Zr2N2Te (space group #194); PET-OMAD-S (machine-learned potential); min. optical phonon freq. at Γ (imag. as negative) 68.61 1/cm
beta-B2O3 (space group Cmc21), (010) surface, 9.2 Å film; HSE06; computed electronic band gap 8.46 eV [experiment: bulk B2O3 (amorphous): optical gap = 7.2 eV (UV absorption edge)]
TlP5 (space group #26); PET-OMat-S (machine-learned potential); formation energy -0.04 eV/atom
2H delafossite CuAlO2, palladium-on-copper substitution, 1 in every 8 substituted; PBEsol+DMFT; max. long-lived d moment (PM state) 0.068 μB; instantaneous d-shell moment (maximum over sites) 0.562 μB
wolframite-type MgWO4, iridium-on-tungsten substitution, 1 in every 8 substituted; BLYP (remark: doubtful: it includes the strain energy of another functional's geometry); substitution energy E_sub 7.38 eV
ordered GaTe0.5Se0.5, sheet; r2SCAN+D3(BJ); electron affinity 3.81 eV
D022 VPt3; PBEsol+DMFT; max. long-lived d moment (PM state) 0.649 μB; instantaneous d-shell moment (maximum over sites) 1.972 μB
Ti3TaIn2C2 (space group #156); PBEsol; min. optical phonon freq. at Γ (imag. as negative) 66.79 1/cm